DFT results

Pt3Sn(0001) (space group P6_3/mmc), 9.2 Å film / vdW-DF2 / density of states within about 0.2 eV of the Fermi level 0.718 states/eV per atom
TaPt2Se3Te3 (space group Cm) / DFT (PBEsol) / elastic Debye temperature 165.8 K
HfRuRhIn (space group F-43m), In-site Ga, 1 in 8 / hybrid DFT (HSE06) / substitution energy -0.6 eV
TaPt2 (space group Pnma), (001) surface, 12.8 Å film / DFT (PBEsol) / work function 4.2 eV
LiTl(110) (space group Pm-3m), 12.1 Å film / MACE-MPA-0 (machine-learned potential) / surface energy 0.4 J/m2
VMo2(010) (space group P2_1/m), 10.9 Å film / hybrid DFT (HSE06) / calculated band gap 0.0 eV
Sc2InSe (space group P6_3/mmc), In-site Fe, 1 in 8 / DFT (PBEsol) / density of states within about 0.4 eV of the Fermi level 0.582 states/eV per atom / spin polarisation near the Fermi level -1.30 % / net spin moment of the cell 0.313 μB / largest spin moment on one atom 0.872 μB
Fe2P2O7, (010) film, about 12 Å thick, with Sn for the outermost Fe / WC (remark: doubtful: the gap is so narrow that the bands may be crossed or inverted) / calculated band gap 0.1 eV
Ba2SrCaSe4 (space group P2/m), Se-site As (next to 3 Ba, 2 Ca and 1 Sr), 1 in 24 / r2SCANh (remark: doubtful: differences from other cells or methods may come from unequal k-meshes, smearings or other settings) / largest spin moment on one atom 0.340 μB
BaCa3Mg4P4H4 (space group I4mm) / DFT (r2SCAN) / formation energy -0.9 eV/atom
LaTaO4 (space group I41/a), (101) surface, 4.9 Å film / hybrid DFT (HSE06) / ionization potential 7.8 eV
ilmenite MgTiO3, Mg-site Mn, 1 in 8 / DFT (r2SCAN) / substitution energy 2.1 eV